| Crystal | Case | Functional | Remark | Separation between the B under attack and the departing O [Å] | Internuclear distance r between the attacked boron and the bromine of the attacking molecule [Å] | Br(molecule)–H(transferred) distance [Å] | Internuclear distance r from the migrating H to the leaving-group O [Å] |
|---|---|---|---|---|---|---|---|
| B- and P-doped silica glass with B:P:Si = 3:2:14 (simulated as Si₂₈B₆P₄O₇₅) | reaction B-O + HBr → B-Br + H-O of one molecule with one B-O bond, single bond site chosen for a low-lying transition state (B–O, 1.37 Å), B attacked with 3 O bonded, O leaving with 1 B and 1 Si bonded at 118° to the bond, molecule in place but unreacted | r2SCAN+rVV10 | the glass is a bond-switching model | 1.37 | 3.31 | 1.43 | 3.76 |